Computed values

[r²SCAN+rVV10] monoclinic (P21/c) HfO2 with N on 3.12% of the anion sites and compensating vacancies on 1.56% of the O sites, clamped to the polar phase's (111) plane at +2% biaxial strain, in its own lowest orientation, Hf32O61N2 cell: mean bond length of N = 2.110 Å